We ran r2SCAN+rVV10 on ThCr2Si2-type LaIr₂Si₂ (0 0 1) (different surface termination) and found that its work function is 2.36 eV.